First-principles data

With DFT-r2SCAN, we obtain for trigonal ordered Sc$_{0.5}$Ga$_{0.5}$N (P3m1, #156) (at 3 GPa) a volume of 13 Å³/atom.

With PET-OMat-S (machine-learned potential), we obtain for tetragonal PbZn$_{4}$Te$_{5}$ (I-4m2, #119) a volume of 33 Å³/atom.